Q: What does Stillinger-Weber (force field) give for tetragonal HgCdZn2Te4 (P-42m) (remark: without LO-TO splitting)?
A: The maximum zone-center phonon frequency (no LO-TO splitting) is 261 cm^-1.

Task: estimate the PBE result for trigonal Bi2Ag3PSe6 (P-3m1).
Answer: formation energy per atom -0.13 eV per atom